Simulation summary

Task: estimate the DFT (r2SCAN) result for CaHfGeO5 in C2/c, No. 15.
Answer: shortest distance from Ca to its first shell of neighbours 2.237 Å and longest distance from Ca to its first shell of neighbours 2.777 Å